Relaxed structures from a DFT study of an O vacancy in amorphous In-Ga oxide (In:Ga = 1:1)

They can include metastable forms and reference structures, such as a clean host or a free molecule. Learned potentials proposed many of the starting structures, and made any amorphous part.

A periodic cell (Ga36In36O107, charge +2), relaxed in r2SCAN:
179
Lattice="13.2648 0 0 0 13.2648 0 0 0 13.2648" pbc="T T T"
In 3.551 3.763 0.028
In 3.654 0.293 0.142
Ga 9.594 5.214 0.074
In 3.489 6.953 0.079
Ga 6.92 3.132 0.335
O 1.437 3.706 0.427
O 7.842 4.745 0.613
In 7.552 9.776 0.643
O 8.187 1.826 0.656
O 7.72 12.046 0.716
Ga 6.766 6.246 0.869
O 7.908 7.697 0.877
In 12.893 2.583 1.014
O 11.858 8.281 0.95
O 9.583 9.761 0.988
O 5.289 3.174 1.125
O 4.567 12.003 1.268
O 10.739 2.714 1.439
Ga 10.463 11.399 1.361
O 3.394 5.356 1.452
O 4.267 8.128 1.629
In 0.548 8.554 1.603
O 12.886 0.64 1.656
O 2.371 0.761 1.706
In 4.042 10.135 1.738
In 0.997 12.293 1.68
O 10.231 5.585 1.764
O 1.893 10.235 1.86
Ga 6.292 12.219 1.89
In 10.047 7.865 2
O 12.181 11.332 2.2
O 9.86 12.899 2.226
In 1.54 4.828 2.429
O 6.452 10.41 2.424
O 0.798 6.753 2.538
O 6.242 5.918 2.603
In 8.448 1.125 2.684
O 13.054 3.719 2.733
O 6.478 0.506 2.784
Ga 10.382 3.967 2.78
In 4.851 4.199 2.924
In 11.562 0.24 3.192
O 2.905 3.328 3.15
Ga 2.444 1.575 3.302
O 10.476 9.564 3.401
O 8.961 2.969 3.575
In 4.262 7.567 3.654
O 9.017 7.438 3.825
O 0.177 9.185 3.753
O 4.115 9.928 3.847
O 1.348 12.177 3.825
Ga 7.27 6.731 3.902
Ga 12.065 10.397 3.88
In 2.039 10.2 4.118
O 5.917 2.996 4.343
O 4.237 5.584 4.358
O 6.155 8.054 4.444
O 3.605 0.812 4.489
O 11.424 1.817 4.48
O 10.968 4.426 4.476
In 0.397 7.113 4.569
In 6.109 10.209 4.599
In 5.629 0.919 4.663
O 1.021 1.628 4.709
O 2.443 7.899 4.699
O 8.866 0.57 4.793
In 12.881 3.404 4.791
O 1.191 5.119 4.759
O 12.129 12.101 4.802
Ga 9.718 9.129 4.985
O 7.781 5.465 5.145
Ga 9.686 2.233 5.223
Ga 0.438 13.125 5.178
In 9.919 6.02 5.258
O 6.236 12.264 5.271
O 11.768 7.032 5.353
Ga 2.892 5.163 5.509
O 8.272 10.224 5.499
Ga 6.881 3.933 5.572
O 11.434 9.767 5.807
In 8.209 12.326 6.052
In 2.728 1.555 6.243
O 2.179 10.016 6.169
O 8.034 2.731 6.361
O 9.511 7.978 6.496
O 2.772 3.659 6.568
Ga 2.544 8.195 6.59
O 1.67 12.999 6.603
O 5.884 9.512 6.66
O 3.397 6.462 6.795
O 4.759 1.491 6.871
O 12.964 3.92 6.941
O 12.361 0.216 6.963
O 10.534 2.472 6.981
O 5.75 4.375 7.045
O 0.791 7.678 7.008
In 11.695 11.423 6.975
O 9.998 5.28 7.216
In 11.628 8.043 7.171
In 7.74 8.829 7.214
Ga 2.116 11.369 7.317
O 9.908 12.463 7.348
Ga 11.266 4.031 7.704
In 5.238 6.326 7.654
O 3.89 11.687 7.698
Ga 1.332 3.731 7.798
Ga 10.754 0.856 7.877
O 7.2 6.88 7.871
Ga 4.746 10.084 7.898
Ga 5.03 2.987 8.001
O 7.201 12.487 7.957
O 3.534 8.709 8.131
O 0.403 11.22 8.11
O 1.658 1.95 8.164
Ga 8.092 2.537 8.188
In 5.293 13.185 8.185
Ga 8.65 5.81 8.372
In 0.418 0.239 8.548
Ga 0.81 6.762 8.61
O 11.324 9.761 8.61
O 12.256 6.779 8.725
O 9.171 1.252 8.921
O 6.419 2.085 8.882
O 1.753 5.204 8.852
O 8.061 9.865 9.005
O 8.313 4.125 9.139
Ga 8.413 12.863 9.306
O 3.881 3.419 9.386
O 11.838 0.836 9.502
O 11.347 4.091 9.539
O 9.577 6.877 9.533
O 4.762 6.116 9.699
In 0.009 9.876 9.736
Ga 9.795 10.006 9.66
O 5.17 10.141 9.684
O 4.277 0.573 9.818
Ga 3.27 5.06 9.988
O 1.451 7.881 9.962
O 9.734 11.812 10.071
In 2.606 1.864 10.239
In 3.353 8.981 10.239
O 1.484 0.143 10.276
Ga 6.783 9.803 10.423
O 1.985 10.476 10.42
In 11.332 6.021 10.459
O 0.884 3.05 10.617
In 12.02 2.55 10.762
O 7.337 13.232 10.758
In 5.726 1.485 10.95
O 12.871 11.547 10.945
Ga 8.032 4.109 10.976
O 6.98 8.116 11.01
Ga 8.687 7.352 11.116
O 7.509 5.816 11.165
Ga 5.753 6.73 11.225
O 12.465 8.63 11.239
O 9.542 9.093 11.229
Ga 1.382 11.945 11.343
In 11.201 12.688 11.255
O 13.21 5.872 11.42
Ga 0.624 7.537 11.645
O 6.716 3.098 11.743
O 2.722 5.094 11.743
O 4.282 7.953 11.681
Ga 0.79 4.308 12.006
O 10.85 1.258 12.056
O 3.62 2.043 12.119
O 9.546 3.775 12.071
O 6.796 10.59 12.071
O 10.088 6.565 12.186
Ga 6.973 12.419 12.347
O 12.342 3.582 12.533
In 11.072 9.352 12.612
O 5.625 0.345 12.72
O 5.413 5.98 12.917
O 10.972 11.438 12.871
O 1.977 12.294 12.999
O 1.603 7.907 13.107
Ga 9.826 2.243 13.169

A periodic cell (Ga36In36O107, charge +2), relaxed in HSE06:
179
Lattice="13.2648 0 0 0 13.2648 0 0 0 13.2648" pbc="T T T"
In 3.522 3.749 0.034
In 3.648 0.283 0.135
Ga 9.598 5.225 0.061
In 3.503 6.961 0.075
Ga 6.924 3.158 0.329
O 1.424 3.716 0.424
O 7.841 4.771 0.587
O 8.191 1.863 0.691
In 7.564 9.798 0.68
O 7.697 12.052 0.714
Ga 6.783 6.272 0.884
O 7.92 7.728 0.914
In 12.889 2.599 1.027
O 11.835 8.291 0.967
O 9.59 9.793 1.003
O 5.291 3.212 1.106
O 4.577 11.964 1.224
O 10.745 2.759 1.442
O 3.389 5.36 1.421
Ga 10.489 11.421 1.357
O 4.256 8.132 1.634
In 0.537 8.521 1.594
O 2.41 0.735 1.721
O 12.915 0.662 1.698
In 4.009 10.129 1.732
In 1.005 12.295 1.672
O 10.196 5.602 1.758
O 1.874 10.202 1.833
Ga 6.277 12.211 1.895
In 10.032 7.885 2.018
O 12.181 11.356 2.225
O 9.89 12.934 2.211
In 1.558 4.842 2.429
O 6.474 10.422 2.449
O 6.268 5.915 2.612
O 0.777 6.743 2.554
In 8.441 1.109 2.692
O 13.13 3.687 2.747
O 6.476 0.493 2.791
Ga 10.325 3.985 2.78
In 4.865 4.205 2.914
O 2.93 3.336 3.104
In 11.575 0.256 3.211
Ga 2.458 1.598 3.288
O 10.481 9.563 3.421
O 8.959 2.945 3.594
In 4.269 7.571 3.652
O 9.021 7.439 3.846
O 0.17 9.178 3.75
O 4.121 9.92 3.828
O 1.433 12.122 3.772
Ga 7.276 6.73 3.924
Ga 12.071 10.4 3.89
In 2.045 10.14 4.101
O 5.916 2.989 4.338
O 4.215 5.589 4.322
O 10.991 4.476 4.421
O 6.151 8.051 4.447
O 3.6 0.85 4.503
O 11.409 1.827 4.492
In 0.393 7.107 4.577
In 6.104 10.205 4.604
In 5.614 0.914 4.654
O 1.031 1.607 4.675
O 2.448 7.9 4.694
O 8.866 0.536 4.79
In 12.866 3.401 4.773
O 1.197 5.134 4.765
O 12.211 12.127 4.803
Ga 9.716 9.145 5.002
O 7.797 5.448 5.143
Ga 0.555 13.077 5.085
Ga 9.671 2.188 5.238
In 9.943 6.032 5.261
O 6.231 12.267 5.258
O 11.774 7.061 5.378
Ga 2.896 5.181 5.506
O 8.261 10.223 5.508
Ga 6.893 3.916 5.564
O 11.43 9.807 5.814
O 2.195 10.022 6.149
In 8.187 12.318 6.063
In 2.714 1.565 6.252
O 8.021 2.702 6.361
O 2.749 3.665 6.545
O 9.518 8.002 6.513
Ga 2.549 8.2 6.589
O 1.656 13 6.587
O 5.892 9.528 6.673
O 3.445 6.48 6.775
O 4.737 1.483 6.887
O 12.944 3.9 6.915
O 10.501 2.447 7.002
O 5.75 4.349 7.036
O 0.809 7.666 7
In 11.691 11.446 6.985
O 12.304 0.191 7.057
O 10.001 5.265 7.2
In 11.628 8.074 7.179
In 7.737 8.828 7.225
Ga 2.11 11.369 7.301
O 9.872 12.446 7.358
Ga 11.255 4.003 7.694
In 5.257 6.28 7.663
O 3.878 11.682 7.715
Ga 1.316 3.733 7.773
O 7.206 6.867 7.844
Ga 10.73 0.839 7.925
Ga 4.74 10.082 7.904
Ga 5.034 2.97 8.01
O 7.17 12.496 7.96
O 3.504 8.739 8.137
O 0.424 11.208 8.116
O 1.632 1.955 8.152
Ga 8.092 2.529 8.188
In 5.267 13.181 8.186
Ga 8.655 5.798 8.355
In 0.397 0.246 8.572
Ga 0.81 6.775 8.609
O 11.327 9.781 8.619
O 12.26 6.829 8.736
O 1.738 5.202 8.832
O 9.146 1.236 8.941
O 6.425 2.098 8.89
O 8.059 9.861 9.014
O 8.331 4.115 9.132
Ga 8.39 12.847 9.306
O 3.857 3.419 9.359
O 11.367 4.088 9.527
O 9.58 6.856 9.514
O 11.827 0.86 9.551
O 4.762 6.092 9.692
Ga 9.793 10.017 9.663
O 5.165 10.129 9.689
O 4.297 0.61 9.814
In 13.262 9.916 9.76
Ga 3.255 5.054 9.975
O 1.46 7.865 9.967
O 9.721 11.816 10.086
O 1.565 0.11 10.214
In 2.609 1.872 10.24
In 3.335 8.988 10.237
In 11.335 6.008 10.432
Ga 6.774 9.792 10.431
O 1.952 10.441 10.507
O 0.877 3.024 10.639
In 12.01 2.559 10.782
O 7.317 13.198 10.761
O 12.868 11.63 10.898
In 5.748 1.473 10.952
Ga 8.038 4.106 10.969
O 6.985 8.099 10.977
O 7.504 5.808 11.135
Ga 8.691 7.339 11.086
Ga 5.751 6.729 11.216
O 9.566 9.074 11.216
O 12.506 8.688 11.279
Ga 1.377 11.967 11.338
In 11.176 12.701 11.271
O 13.197 5.875 11.412
Ga 0.627 7.536 11.637
O 6.737 3.078 11.739
O 2.72 5.064 11.727
O 4.261 7.934 11.653
Ga 0.787 4.308 12.002
O 10.844 1.259 12.089
O 3.601 2.035 12.13
O 9.54 3.773 12.076
O 6.806 10.56 12.088
O 10.089 6.549 12.151
Ga 6.94 12.39 12.346
O 12.345 3.576 12.541
In 11.062 9.343 12.621
O 5.601 0.326 12.701
O 5.439 6.038 12.927
O 11.012 11.425 12.872
O 1.95 12.327 12.996
O 1.592 7.852 13.12
Ga 9.825 2.255 13.189

A periodic cell (Ga36In36O107, charge +2), relaxed in r2SCAN:
179
Lattice="13.2648 0 0 0 13.2648 0 0 0 13.2648" pbc="T T T"
In 3.695 0.128 0.034
In 3.532 6.757 0.025
Ga 6.904 3.335 0.325
O 8.087 4.77 0.42
O 1.052 3.687 0.514
O 8.079 1.907 0.577
In 3.208 3.232 0.57
O 11.887 8.23 0.744
Ga 7.014 6.256 0.832
O 9.649 9.83 0.809
O 7.677 12.12 0.797
In 7.592 9.806 0.891
In 12.49 2.466 0.961
O 8.079 7.735 0.982
O 5.322 3.192 1.183
Ga 10.704 11.32 1.296
O 3.271 5.208 1.379
In 4.206 10.012 1.387
O 4.492 12.068 1.448
O 2.69 1.26 1.45
In 0.554 8.582 1.496
O 10.419 5.543 1.643
O 4.209 7.978 1.603
In 0.87 12.175 1.597
O 2.009 10.155 1.701
In 10.117 7.775 1.838
O 12.963 0.685 1.93
O 10.563 2.397 2.005
O 12.411 11.004 2.031
Ga 6.238 12.239 1.997
O 10.062 12.722 2.228
In 8.605 0.968 2.344
In 1.383 4.882 2.387
O 6.372 5.895 2.548
O 0.656 6.784 2.503
O 6.63 10.527 2.619
Ga 10.84 4.095 2.717
O 12.741 3.862 2.821
O 6.638 0.501 2.87
In 4.906 4.258 2.928
O 2.883 3.386 3.076
Ga 2.684 1.56 3.234
O 10.579 9.46 3.241
In 11.353 0.6 3.398
In 4.343 7.596 3.622
O 4.257 9.871 3.642
O 1.669 12.21 3.555
O 9.053 7.371 3.724
O 0.307 9.215 3.763
Ga 12.129 10.357 3.823
Ga 7.287 6.731 3.911
In 2.221 10.167 3.93
O 9.286 1.125 4.281
O 5.99 3.054 4.346
O 4.3 5.598 4.375
O 3.824 0.882 4.474
O 1.217 1.611 4.541
O 10.208 4.099 4.45
In 0.455 7.179 4.549
O 2.524 7.865 4.649
O 6.188 8.025 4.595
In 6.11 10.268 4.641
O 1.228 5.114 4.672
O 12.315 12.167 4.659
In 5.881 0.975 4.766
Ga 9.693 9.075 4.782
Ga 0.674 13.075 4.834
O 11.745 1.913 4.937
In 13.195 3.36 4.866
O 7.719 5.499 5.218
In 9.88 5.991 5.241
O 11.835 6.83 5.294
O 8.226 10.07 5.319
Ga 9.903 2.435 5.389
Ga 2.923 5.141 5.478
O 6.381 12.343 5.517
O 11.432 9.79 5.632
Ga 6.827 3.977 5.678
O 2.415 10.062 6.02
In 2.771 1.503 6.222
O 7.946 2.65 6.346
O 9.581 7.899 6.309
O 1.657 13.001 6.414
O 2.642 3.602 6.491
Ga 2.629 8.238 6.519
In 8.005 11.735 6.742
O 3.293 6.405 6.814
O 6.021 9.815 6.776
In 11.662 11.46 6.813
O 12.943 3.97 6.943
O 0.85 7.746 6.909
O 4.73 1.532 6.962
In 11.632 8.053 7.023
In 7.729 8.62 7.005
O 9.864 12.55 6.964
O 5.624 4.392 7.084
O 10.397 2.479 7.236
O 9.992 5.245 7.188
Ga 2.159 11.405 7.175
O 12.223 0.134 7.262
In 5.133 6.364 7.71
Ga 1.29 3.676 7.804
Ga 11.265 4.044 7.772
O 7.137 6.822 7.823
O 3.859 11.68 7.821
Ga 10.597 0.752 8.023
O 0.536 11.175 8.015
Ga 4.997 3.011 8.098
O 3.72 8.627 8.063
Ga 4.834 10.133 8.073
Ga 8.07 2.439 8.187
O 8.477 10.091 8.208
O 1.547 1.916 8.259
Ga 8.627 5.783 8.331
In 5.169 13.243 8.312
O 11.429 9.768 8.424
Ga 0.848 6.721 8.456
O 7.012 12.455 8.463
O 12.295 6.791 8.562
In 0.265 0.131 8.774
O 8.985 1.059 8.946
O 1.692 5.125 8.884
O 6.373 2.127 8.999
O 8.243 4.101 9.03
O 9.55 6.984 9.36
Ga 9.816 10.061 9.407
O 3.824 3.418 9.492
O 11.385 4.255 9.574
In 13.252 9.872 9.601
O 11.706 1.023 9.696
O 4.712 6.116 9.736
Ga 8.258 12.749 9.818
O 4.158 0.682 9.899
O 1.484 7.752 9.871
O 4.974 10.13 9.914
O 9.906 11.866 9.872
Ga 3.218 5.087 10.064
In 3.269 8.872 10.201
O 1.601 0.045 10.279
In 2.403 1.917 10.309
In 11.353 6.252 10.339
O 12.851 11.701 10.611
O 1.828 10.268 10.664
Ga 7.905 4.207 10.852
O 7.461 5.95 10.851
In 5.399 1.836 11.016
In 11.743 2.772 10.956
O 0.627 2.948 11.003
Ga 8.671 7.45 10.967
O 6.985 8.324 11.038
O 9.617 9.129 10.986
O 12.455 8.559 11.071
O 7.31 11.477 11.061
Ga 5.787 6.842 11.225
Ga 6.235 9.99 11.241
In 11.194 12.771 11.245
Ga 1.308 11.876 11.343
O 8.337 0.51 11.473
O 13.139 5.881 11.45
Ga 0.649 7.529 11.584
O 6.589 3.293 11.749
O 9.415 3.504 11.685
O 4.236 7.89 11.666
O 2.62 5.088 11.789
O 10.031 6.451 12.019
Ga 0.828 4.443 12.071
O 3.498 2.044 12.151
O 11.03 1.264 12.415
Ga 9.253 1.799 12.431
In 11.069 9.355 12.448
Ga 7.157 12.684 12.439
O 5.601 0.346 12.485
O 11.712 3.911 12.844
O 11.29 11.429 12.809
O 5.614 6.086 12.933
O 1.86 12.353 13.007
Ga 10.044 4.916 13.132
O 1.623 7.805 13.061
O 5.818 10.06 13.064

A periodic cell (Ga36In36O107, charge +2), relaxed in HSE06:
179
Lattice="13.2648 0 0 0 13.2648 0 0 0 13.2648" pbc="T T T"
In 3.542 6.784 0.037
In 3.679 0.161 0.084
Ga 6.91 3.34 0.324
O 8.087 4.772 0.41
In 3.243 3.301 0.476
O 1.064 3.713 0.508
O 8.087 1.915 0.582
Ga 7.021 6.251 0.838
O 11.866 8.246 0.776
O 9.627 9.831 0.827
O 7.656 12.097 0.771
In 7.575 9.788 0.907
In 12.531 2.508 0.996
O 8.079 7.731 1.016
O 5.325 3.229 1.176
Ga 10.67 11.333 1.284
O 3.271 5.21 1.357
In 4.192 10.023 1.412
O 4.496 12.067 1.449
O 2.772 1.394 1.454
In 0.55 8.547 1.498
O 10.424 5.536 1.633
O 4.187 7.996 1.62
In 0.829 12.143 1.6
O 1.986 10.133 1.695
O 12.975 0.695 1.907
In 10.108 7.778 1.864
O 10.601 2.415 2.008
O 12.367 11.025 2.036
Ga 6.246 12.23 1.991
O 10.058 12.752 2.208
In 8.613 0.989 2.344
In 1.41 4.89 2.394
O 6.402 5.854 2.548
O 0.666 6.773 2.522
O 6.625 10.527 2.627
Ga 10.859 4.108 2.723
O 12.767 3.878 2.826
O 6.661 0.483 2.868
In 4.918 4.253 2.938
Ga 2.701 1.644 3.239
O 2.885 3.467 3.184
O 10.563 9.455 3.268
In 11.367 0.614 3.37
O 1.657 12.186 3.528
In 4.327 7.61 3.633
O 9.061 7.354 3.748
O 0.289 9.211 3.746
O 4.243 9.88 3.654
Ga 12.116 10.358 3.821
Ga 7.291 6.712 3.909
In 2.202 10.155 3.925
O 9.313 1.15 4.258
O 6.002 3.026 4.344
O 4.3 5.616 4.353
O 3.819 0.905 4.463
O 1.227 1.613 4.527
O 10.23 4.117 4.453
O 6.188 8.024 4.533
In 0.444 7.18 4.555
In 6.114 10.244 4.646
O 12.326 12.174 4.648
In 5.864 0.944 4.739
O 1.218 5.136 4.699
O 2.51 7.87 4.655
Ga 9.69 9.067 4.808
Ga 0.694 13.071 4.811
O 11.769 1.926 4.902
In 13.22 3.363 4.866
O 7.723 5.481 5.216
In 9.887 5.993 5.26
O 11.826 6.862 5.308
O 8.219 10.056 5.347
Ga 9.939 2.442 5.376
Ga 2.93 5.149 5.462
O 6.397 12.325 5.503
O 11.434 9.8 5.647
Ga 6.852 3.945 5.668
O 2.358 10.063 6.005
In 2.771 1.506 6.218
O 9.583 7.902 6.334
O 7.983 2.651 6.355
O 1.676 12.999 6.388
O 2.641 3.604 6.475
Ga 2.609 8.243 6.526
In 8.02 11.743 6.732
O 3.358 6.428 6.786
O 5.989 9.735 6.775
In 11.665 11.466 6.807
O 12.957 3.96 6.941
O 0.847 7.717 6.916
O 4.721 1.504 6.965
In 11.636 8.066 7.039
In 7.738 8.626 7.045
O 9.872 12.542 6.971
O 5.642 4.339 7.075
O 10.435 2.46 7.215
O 10.008 5.227 7.192
Ga 2.163 11.406 7.167
O 12.235 0.107 7.282
In 5.17 6.284 7.697
Ga 1.307 3.685 7.799
Ga 11.281 4.021 7.767
O 7.149 6.804 7.801
O 3.875 11.668 7.793
Ga 10.611 0.749 8.022
Ga 4.999 2.972 8.103
O 3.606 8.692 8.088
Ga 4.811 10.104 8.067
O 0.574 11.198 8.065
Ga 8.07 2.432 8.192
O 8.485 10.103 8.215
O 1.547 1.921 8.254
Ga 8.633 5.763 8.32
In 5.164 13.217 8.3
O 11.446 9.792 8.441
O 7.019 12.473 8.437
Ga 0.834 6.739 8.484
O 12.284 6.821 8.592
In 0.278 0.135 8.789
O 9.002 1.059 8.941
O 1.698 5.146 8.869
O 6.384 2.123 9.004
O 8.241 4.095 9.032
O 3.8 3.426 9.448
O 9.545 6.95 9.364
Ga 9.822 10.07 9.418
O 11.398 4.217 9.571
In 13.257 9.915 9.643
O 11.725 1.013 9.688
O 4.722 6.105 9.716
Ga 8.242 12.759 9.81
O 4.18 0.712 9.863
O 1.462 7.772 9.893
O 4.974 10.101 9.907
O 9.882 11.869 9.905
Ga 3.223 5.088 10.05
In 3.243 8.894 10.213
O 1.626 0.059 10.281
In 2.421 1.927 10.296
In 11.337 6.195 10.329
O 12.877 11.739 10.644
O 1.83 10.285 10.725
Ga 7.888 4.206 10.851
O 7.449 5.946 10.853
In 5.431 1.791 11.024
In 11.755 2.74 10.961
O 0.631 2.942 11.004
Ga 8.672 7.433 10.959
O 6.987 8.314 11.041
O 9.632 9.104 10.978
O 7.284 11.465 11.042
O 12.481 8.628 11.122
Ga 5.781 6.842 11.218
Ga 6.227 9.973 11.241
In 11.198 12.757 11.24
O 8.2 0.551 11.436
O 13.128 5.884 11.445
Ga 1.334 11.911 11.368
Ga 0.629 7.537 11.593
O 4.208 7.86 11.637
O 9.391 3.505 11.686
O 6.577 3.282 11.751
O 2.627 5.053 11.774
O 10.033 6.421 12
O 3.519 2.048 12.125
Ga 0.825 4.445 12.056
O 10.954 1.238 12.351
Ga 9.198 1.789 12.384
Ga 7.111 12.651 12.423
O 5.553 0.303 12.482
In 11.049 9.348 12.469
O 11.706 3.87 12.836
O 11.25 11.416 12.799
O 5.619 6.123 12.94
O 1.847 12.4 13.044
Ga 10.042 4.899 13.128
O 1.608 7.763 13.075
O 5.814 10.035 13.069
